Simulation summary

Within DFT-r2SCAN, Mn5Co2 in C2/m is found to have a rigidity modulus of 63 GPa and a Young's modulus of 159 GPa. Within DFT-r2SCAN, nickel rhodium selenide (NiRh₂Se₄) in C2/m is found to have a rigidity modulus of 39 GPa and a Young's modulus of 100 GPa. Within r²SCAN+rVV10, indium aluminum antimonide (In₃AlSb₄) in P-43m is found to have a rigidity modulus of 12 GPa and a Young's modulus of 31 GPa. Ta6AlSb in Pm-3 was studied in DFT-PBEsol, where its rigidity modulus equals 50 GPa and its Young's modulus equals 137 GPa. C₂FLa₂ in C2/m was studied in r²SCAN+rVV10, where its rigidity modulus equals 36 GPa and its Young's modulus equals 92 GPa. SrSbF5 in Pbcm was studied in r²SCAN+rVV10, where its rigidity modulus equals 22 GPa and its Young's modulus equals 58 GPa. V3AsN in Cmcm was studied in DFT-r2SCAN, where its rigidity modulus equals 81 GPa and its Young's modulus equals 207 GPa. Tb₃Cu₄Sn₄ intermetallic in Immm was studied in r²SCAN+rVV10, where its rigidity modulus equals 55 GPa and its Young's modulus equals 138 GPa. Within DFT-r2SCAN, chernovite (yttrium arsenate) is found to have a rigidity modulus of 60 GPa and a Young's modulus of 157 GPa. B₆Ba₂MgO₁₂ in R-3 was studied in DFT-r2SCAN, where its rigidity modulus equals 35 GPa and its Young's modulus equals 89 GPa. Within DFT-r2SCAN, B2 MnV is found to have a rigidity modulus of 81 GPa and a Young's modulus of 187 GPa. Within r²SCAN+rVV10, AsSeI in P21/c is found to have a rigidity modulus of 9 GPa and a Young's modulus of 23 GPa. Within DFT-r2SCAN, cobalt aluminum germanide (Co₅Al₄Ge) in P4/mmm is found to have a rigidity modulus of 110 GPa and a Young's modulus of 274 GPa. sodium silver gallium oxide (NaAgGa₂O₄) in I-4 was studied in DFT-r2SCAN, where its rigidity modulus equals 30 GPa and its Young's modulus equals 81 GPa. aluminum ruthenium oxide (AlRu₂O₆) in P321 was studied in DFT-r2SCAN, where its rigidity modulus equals 134 GPa and its Young's modulus equals 340 GPa. silver copper selenide (AgCu₃Se₃) in R-3 was studied in DFT-r2SCAN, where its rigidity modulus equals 11 GPa and its Young's modulus equals 31 GPa. Within DFT-r2SCAN, manganese iron cobalt phosphide (Mn₂FeCoP₂) in Pmc2₁ is found to have a rigidity modulus of 99 GPa and a Young's modulus of 246 GPa. Within r²SCAN+rVV10, copper beryllium gallium selenide (CuBeGaSe₃) in Cm is found to have a rigidity modulus of 38 GPa and a Young's modulus of 98 GPa. Ni₂MnGa intermetallic in I4/mmm was studied in DFT-r2SCAN, where its rigidity modulus equals 70 GPa and its Young's modulus equals 183 GPa. Within DFT-r2SCAN, BiAl(BO3)2 in C2 is found to have a rigidity modulus of 20 GPa and a Young's modulus of 50 GPa. strontium rhodium silicide (Sr₂Rh₂Si) in C2/c was studied in DFT-r2SCAN, where its rigidity modulus equals 24 GPa and its Young's modulus equals 62 GPa. ilmenite-type zinc metastannate was studied in DFT-r2SCAN, where its rigidity modulus equals 47.9 GPa and its Young's modulus equals 131 GPa. Within r²SCAN+rVV10, Rb2SiS3 in C2/m is found to have a rigidity modulus of 9 GPa and a Young's modulus of 24 GPa. Ba3SrO4 in Pm-3m was studied in DFT-r2SCAN, where its rigidity modulus equals 41 GPa and its Young's modulus equals 105 GPa. Within r²SCAN+U, Mo₂Ni₃O₁₁Te in C2/m is found to have a rigidity modulus of 53 GPa and a Young's modulus of 136 GPa. Within DFT-r2SCAN, cubic double perovskite Ba₂BiO₆Y is found to have a rigidity modulus of 76 GPa and a Young's modulus of 190 GPa. Within DFT-r2SCAN, ferroelectric lithium tantalate in R3c is found to have a rigidity modulus of 93 GPa and a Young's modulus of 226 GPa. Measurements on it find a shear modulus of 92.02 GPa (trigonal, 298 K, Hill average of measured adiabatic single-crystal elastic constants) and a Young's modulus of 200 GPa (approximate value). Within DFT-r2SCAN, barium iridium oxide (Ba₄Ir₂O₉) in P-3m1 is found to have a rigidity modulus of 51 GPa and a Young's modulus of 129 GPa. Within DFT-r2SCAN, manganese cobalt germanide (Mn₆Co₅Ge) in Pmmm is found to have a rigidity modulus of 102 GPa and a Young's modulus of 253 GPa. Within DFT-r2SCAN, K2Zn3F8 in C2/m is found to have a rigidity modulus of 15 GPa and a Young's modulus of 42 GPa. half-Heusler MnPtSn was studied in DFT-r2SCAN, where its rigidity modulus equals 30.6 GPa and its Young's modulus equals 84 GPa. Rb2PtAs2 in Cmcm was studied in DFT-r2SCAN, where its rigidity modulus equals 10 GPa and its Young's modulus equals 27 GPa.